Computed values

Crystal; Symmetry; System; Functional; Remark; Result
TaNbRu4Pt2; I4/mmm; -; DFT-HSE06; -; energy of formation -0.57 eV per atom
RbAgS; P63/mmc, No. 194; -; DFT-HSE06; -; volume 27.5 Å³ per atom
V2WRu; Fm-3m, No. 225; under 3 GPa pressure; DFT-PBEsol; -; volume 13.5 Å³ per atom
Ti2GaN; R-3m; -; r2SCAN+rVV10; -; "density of states within about 0.2 eV of the Fermi level 0.395 states/eV per atom; mean Fermi velocity 3.626 10⁵ m/s"
chalcopyrite ZnSiSb2; -; -; SevenNet-0+D3(BJ) (machine-learned potential); without LO-TO splitting; top optical phonon 322 cm⁻¹
ZnCd5S4Te2; P1; -; WC; doubtful: it includes the strain energy of another functional's geometry; energy of formation -0.52 eV per atom
Y2OH4; R-3m, No. 166; -; DFT-r2SCAN; -; volume 9.7 Å³ per atom
calcium monoaluminate; P21/m, No. 11; +1.6% equibiaxial strain in (001); DFT-HSE06; without LO-TO splitting; top optical phonon 708 cm⁻¹
InAl3P4; Pmm2; -; AFQMC; -; cohesive energy 4.089 eV/atom
ordered MoSe1.75S0.25; Cm, No. 8; -; DFT (LDA); doubtful: it includes the strain energy of another functional's geometry; energy of formation -0.64 eV per atom
HfNbC2; P-6m2, No. 187; -; DFT-PBEsol; -; "lowest optical phonon at the zone centre (negative if imaginary) 207.2 cm⁻¹; resistivity from phonons at 300 K (in the basal plane) 39.00 μΩ cm; resistivity from phonons at 300 K (along c) 8.741 μΩ cm; electron-phonon coupling constant λ 0.474; electrons' mean free path at 300 K 8.647 nm"
Cs2KAc3Te6; C2/m, No. 12; -; PET-MAD-S 1.6 (machine-learned potential); -; energy of formation -1.74 eV per atom
ordered YTe0.5Se0.5; P4mm, No. 99; -; DFT-r2SCAN; -; energy of formation -1.73 eV per atom
BeCN2; I-42d, No. 122; -; r2SCAN+D4; -; "mean electronic relative permittivity 3.537; long-wavelength refractive index (mean over directions) 1.881; birefringence (extraordinary less ordinary index) 0.494"
TaIn2; P4/mmm, No. 123; -; DFT (LDA); -; density of states within about 0.4 eV of the Fermi level 0.412 states/eV per atom
RuCuGa2; P4/mmm, No. 123; -; AM05; -; energy of formation -0.22 eV per atom